Computed values

| Crystal | Case | Method | Remark | Result |
|---|---|---|---|---|
| a-InGaZnO$_4$ (cooling rate 3 K/ps) | Ga atom (bonded to 4 O at 1.80 to 1.90 Å), no defects, quench #7 | LAK on r2SCAN geometries | such values missed their lab check; a learned potential made the glass | quadrupole coupling C_Q of ⁷¹Ga 18.3 MHz |
| amorphous In-Ga mixed oxide with a molar In-to-Ga ratio of 1:1 | Ga atom (with a share of the trapped electrons; neighbours O at 1.89, 1.93 and 1.96 Å; nearest metal In at 2.77 Å; 1.69 Å from the defect) at an O vacancy holding one H (charge -1; as H on metal; the missing O was bonded to 3 In and 1 Ga; nearest metals Ga at 1.7 Å, In at 1.8 Å, In at 2.5 Å, Ga at 3.6 Å and Ga at 3.7 Å) | HSE06 on r2SCAN geometries | such values missed their lab check; a learned potential made the glass; metals trap two of the electrons, and in HSE06 such forms are almost never as stable as charge +1 | quadrupole coupling C_Q of ⁷¹Ga -27.6 MHz; field-gradient asymmetry η 0.11 |
| amorphous In-Ga mixed oxide with a molar In-to-Ga ratio of 2:1 | Ga atom (bonded to 4 O; 2.69 Å from the defect) at interstitial H (charge -1; as H on metal; nearest metals In at 1.9 Å, In at 2.0 Å, In at 2.4 Å, Ga at 2.7 Å and Ga at 3.2 Å) | HSE06 on r2SCAN geometries | such values missed their lab check; a learned potential made the glass; usually not the lowest form at this charge | quadrupole coupling C_Q of ⁷¹Ga 22.2 MHz |
| amorphous Ga-Zn mixed oxide with a molar Ga-to-Zn ratio of 5:1 | Ga atom (bonded to 5 O; 3.97 Å from the defect) at an O vacancy (charge 0; the missing O was bonded to 2 Ga and 2 Zn; nearest metals Ga at 1.5 Å, Ga at 1.7 Å, Zn at 2.5 Å, Zn at 2.6 Å and Ga at 3.3 Å) | HSE06 on r2SCAN geometries | such values missed their lab check; a learned potential made the glass | quadrupole coupling C_Q of ⁷¹Ga 10.8 MHz |
| amorphous Ga-Zn mixed oxide with a molar Ga-to-Zn ratio of 1:5 | Ga atom (with a share of the trapped electrons; neighbours O at 1.90, 1.93 and 1.97 Å; nearest metal Zn at 2.41 Å; 2.93 Å from the defect) at an O vacancy holding one H (charge -1; as H on metal; the missing O was bonded to 1 Ga and 2 Zn; nearest metals Zn at 1.8 Å, Zn at 2.1 Å, Zn at 2.7 Å, Zn at 2.7 Å and Ga at 2.9 Å) | r2SCAN | such values missed their lab check; a learned potential made the glass; metals trap two of the electrons, and in HSE06 such forms are almost never as stable as charge +1 | quadrupole coupling C_Q of ⁷¹Ga 36.0 MHz; field-gradient asymmetry η 0.48 |
| amorphous Ga-Zn mixed oxide with a molar Ga-to-Zn ratio of 1:1 | Ga atom (bonded to 4 O; 2.25 Å from the defect) at interstitial H (charge -1; as H on metal; nearest metals Zn at 1.6 Å, Zn at 1.9 Å, Ga at 2.2 Å, Ga at 3.0 Å and Ga at 3.1 Å) | r2SCAN | such values missed their lab check; a learned potential made the glass; usually not the lowest form at this charge; the sign means little, as η is near 1 | quadrupole coupling C_Q of ⁷¹Ga -10.2 MHz; field-gradient asymmetry η 0.92 |
| amorphous Ga-Zn mixed oxide with a molar Ga-to-Zn ratio of 1:2 | Ga atom (bonded to 4 O; 3.72 Å from the defect) at interstitial H (charge +1; as a hydroxyl; nearest metals Zn at 2.5 Å, Zn at 2.5 Å, Zn at 2.7 Å, Zn at 2.9 Å and Zn at 3.2 Å) | HSE06 on r2SCAN geometries | such values missed their lab check; a learned potential made the glass; includes a lasting rearrangement of the glass; the sign means little, as η is near 1 | quadrupole coupling C_Q of ⁷¹Ga 17.2 MHz |
| amorphous indium gallium zinc oxide with an atomic ratio of In:Ga:Zn = 2:1:2 | Ga atom (bonded to 5 O; 3.61 Å from the defect) at an O vacancy (charge +2; the missing O was bonded to 2 In and 1 Zn; nearest metals In at 2.1 Å, In at 2.4 Å, Zn at 2.7 Å, Ga at 3.1 Å and Zn at 3.4 Å) | r2SCAN | such values missed their lab check; a learned potential made the glass | quadrupole coupling C_Q of ⁷¹Ga -16.6 MHz; field-gradient asymmetry η 0.60 |
| amorphous Ga$_2$O$_3$ | Ga atom (bonded to 4 O; 3.79 Å from the defect) at an O vacancy holding one H (charge +1; as H on metal; the missing O was bonded to 3 Ga; nearest metals Ga at 1.8 Å, Ga at 1.9 Å, Ga at 2.4 Å, Ga at 3.3 Å and Ga at 3.6 Å) | LAK on r2SCAN geometries | such values missed their lab check; a learned potential made the glass; the sign means little, as η is near 1 | quadrupole coupling C_Q of ⁷¹Ga 19.1 MHz |
| amorphous In-Ga mixed oxide with a molar In-to-Ga ratio of 1:2 | Ga atom (neighbours O at 1.85, 1.86 and 1.86 Å; H at 1.53 Å; nearest metal Ga at 2.94 Å; 1.53 Å from the defect) at interstitial H (charge -1; as H on metal; nearest metals Ga at 1.5 Å, Ga at 2.1 Å, In at 2.8 Å, Ga at 2.8 Å and In at 2.9 Å) | HSE06 on r2SCAN geometries | such values missed their lab check; a learned potential made the glass; usually not the lowest form at this charge | quadrupole coupling C_Q of ⁷¹Ga -16.9 MHz; field-gradient asymmetry η 0.51 |
| amorphous In-Ga-Zn oxide (In:Ga:Zn = 1:1:4) | Ga atom (bonded to 4 O; 3.28 Å from the defect) at interstitial H (charge -1; as H on metal; nearest metals Ga at 1.5 Å, In at 2.3 Å, Zn at 2.5 Å, Zn at 2.5 Å and Zn at 3.1 Å) | HSE06 on r2SCAN geometries | such values missed their lab check; a learned potential made the glass; usually not the lowest form at this charge; includes a lasting rearrangement of the glass | quadrupole coupling C_Q of ⁷¹Ga 10.8 MHz |
| amorphous Ga-Zn mixed oxide with a molar Ga-to-Zn ratio of 2:1 | Ga atom (bonded to 5 O; to 4 O without the defect; 3.88 Å from the defect) at an O vacancy holding two H (charge 0; as two H on metals; the missing O was bonded to 3 Ga; nearest metals Ga at 1.6 Å, Ga at 2.2 Å, Ga at 3.1 Å, Zn at 3.2 Å and Ga at 3.3 Å) | r2SCAN | such values missed their lab check; a learned potential made the glass | quadrupole coupling C_Q of ⁷¹Ga -10.7 MHz; field-gradient asymmetry η 0.68 |
| amorphous In-Ga-Zn oxide (In:Ga:Zn = 1:3:6) | Ga atom (bonded to 4 O; 2.58 Å from the defect) at interstitial H (charge +1; as a hydroxyl; nearest metals Zn at 2.2 Å, Zn at 2.4 Å, Zn at 2.4 Å, Ga at 2.6 Å and Zn at 2.8 Å) | HSE06 on r2SCAN geometries | such values missed their lab check; a learned potential made the glass; includes a lasting rearrangement of the glass | quadrupole coupling C_Q of ⁷¹Ga -16.7 MHz |
| amorphous indium gallium zinc oxide with an atomic ratio of In:Ga:Zn = 3:1:2 | Ga atom (bonded to 4 O; 2.37 Å from the defect) at interstitial H (charge -1; as H on metal; nearest metals Zn at 1.7 Å, In at 1.9 Å, Ga at 2.4 Å, Zn at 3.2 Å and In at 3.3 Å) | r2SCAN | such values missed their lab check; a learned potential made the glass; usually not the lowest form at this charge | quadrupole coupling C_Q of ⁷¹Ga -17.0 MHz; field-gradient asymmetry η 0.34 |
| amorphous In-Ga oxide (In:Ga = 1:5) | Ga atom (neighbours O at 1.85, 1.86, 1.88 and 1.90 Å; nearest metal Ga at 2.77 Å; 3.15 Å from the defect) at an O vacancy (charge +2; the missing O was bonded to 3 Ga; nearest metals Ga at 2.1 Å, Ga at 2.6 Å, Ga at 2.7 Å, Ga at 3.1 Å and Ga at 3.4 Å) | HSE06 on r2SCAN geometries | such values missed their lab check; a learned potential made the glass; includes a lasting rearrangement of the glass; the sign means little, as η is near 1 | quadrupole coupling C_Q of ⁷¹Ga 11.0 MHz; field-gradient asymmetry η 0.91 |
| amorphous indium gallium zinc oxide with an atomic ratio of In:Ga:Zn = 1:3:2 | Ga atom (bonded to 4 O; 2.86 Å from the defect) at interstitial H (charge -1; as H on metal; nearest metals In at 1.7 Å, Zn at 1.9 Å, Ga at 2.3 Å, Ga at 2.9 Å and In at 3.3 Å) | HSE06 on r2SCAN geometries | such values missed their lab check; a learned potential made the glass; usually not the lowest form at this charge | quadrupole coupling C_Q of ⁷¹Ga 14.0 MHz |
| amorphous indium gallium zinc oxide with an atomic ratio of In:Ga:Zn = 1:4:1 | Ga atom (neighbours O at 1.83, 1.96, 1.98 and 2.05 Å; H at 1.67 Å; nearest metal Zn at 2.99 Å; 1.67 Å from the defect) at an O vacancy holding one H (charge -1; as H on metal; the missing O was bonded to 3 Ga; nearest metals Ga at 1.8 Å, Ga at 2.0 Å, Ga at 2.3 Å, In at 2.8 Å and Ga at 2.9 Å) | r2SCAN | such values missed their lab check; a learned potential made the glass; metals trap two of the electrons, and in HSE06 such forms are almost never as stable as charge +1; includes a lasting rearrangement of the glass | quadrupole coupling C_Q of ⁷¹Ga -13.1 MHz; field-gradient asymmetry η 0.27 |
| amorphous indium gallium zinc oxide with an atomic ratio of In:Ga:Zn = 1:1:2 | Ga atom (bonded to 4 O; 3.26 Å from the defect) at interstitial H (charge -1; as H on metal; nearest metals Zn at 1.8 Å, In at 1.9 Å, Zn at 2.9 Å, Ga at 3.0 Å and Zn at 3.2 Å) | r2SCAN | such values missed their lab check; a learned potential made the glass; usually not the lowest form at this charge | quadrupole coupling C_Q of ⁷¹Ga 11.2 MHz; field-gradient asymmetry η 0.32 |
| amorphous indium gallium zinc oxide with an atomic ratio of In:Ga:Zn = 2:2:1 | Ga atom (bonded to 4 O; 3.97 Å from the defect) at interstitial H (charge -1; as H on metal; nearest metals Ga at 1.6 Å, In at 2.5 Å, Zn at 3.3 Å, Zn at 3.3 Å and In at 3.3 Å) | LAK on r2SCAN geometries | such values missed their lab check; a learned potential made the glass; usually not the lowest form at this charge | quadrupole coupling C_Q of ⁷¹Ga -16.8 MHz |
| amorphous indium gallium zinc oxide with an atomic ratio of In:Ga:Zn = 4:1:1 | Ga atom (bonded to 5 O; 3.24 Å from the defect) at an O vacancy (charge +2; the missing O was bonded to 3 In and 1 Zn; nearest metals Zn at 2.1 Å, In at 2.4 Å, In at 2.7 Å, In at 2.8 Å and Ga at 3.2 Å) | r2SCAN | such values missed their lab check; a learned potential made the glass; includes a lasting rearrangement of the glass; the sign means little, as η is near 1 | quadrupole coupling C_Q of ⁷¹Ga -14.9 MHz; field-gradient asymmetry η 0.91 |
| amorphous indium gallium zinc oxide with an atomic ratio of In:Ga:Zn = 4:2:3 | Ga atom (bonded to 4 O at 1.83 to 1.88 Å), no defects, quench #3 | r2SCAN with semicore states | such values missed their lab check; a learned potential made the glass | quadrupole coupling C_Q of ⁷¹Ga -13.6 MHz |
| amorphous indium gallium zinc oxide with an atomic ratio of In:Ga:Zn = 1:2:1 | Ga atom (bonded to 4 O; 3.62 Å from the defect) at an O vacancy (charge 0; the missing O was bonded to 1 In, 1 Ga and 1 Zn; nearest metals Ga at 1.6 Å, Zn at 1.8 Å, In at 2.0 Å, Zn at 3.4 Å and Ga at 3.5 Å) | HSE06 on r2SCAN geometries | such values missed their lab check; a learned potential made the glass | quadrupole coupling C_Q of ⁷¹Ga 20.1 MHz |
| amorphous indium gallium zinc oxide with an atomic ratio of In:Ga:Zn = 2:3:1 | Ga atom (bonded to 4 O at 1.77 to 1.86 Å), no defects, quench #2 | r2SCAN with semicore states | such values missed their lab check; a learned potential made the glass; the sign means little, as η is near 1 | quadrupole coupling C_Q of ⁷¹Ga 14.8 MHz |
| amorphous indium gallium zinc oxide with an atomic ratio of In:Ga:Zn = 3:1:1 | Ga atom (bonded to 4 O; 3.09 Å from the defect) at an O vacancy (charge +2; the missing O was bonded to 2 In and 2 Zn; nearest metals Zn at 2.2 Å, Zn at 2.7 Å, In at 2.9 Å, Ga at 3.1 Å and Ga at 3.1 Å) | LAK on r2SCAN geometries | such values missed their lab check; a learned potential made the glass | quadrupole coupling C_Q of ⁷¹Ga 7.4 MHz |
| amorphous indium gallium zinc oxide with an atomic ratio of In:Ga:Zn = 2:1:1 | Ga atom (bonded to 4 O at 1.80 to 1.93 Å) (the higher in coupling of 2 such), no defects, quench #5 | HSE06 on r2SCAN geometries | such values missed their lab check; a learned potential made the glass | quadrupole coupling C_Q of ⁷¹Ga 23.7 MHz |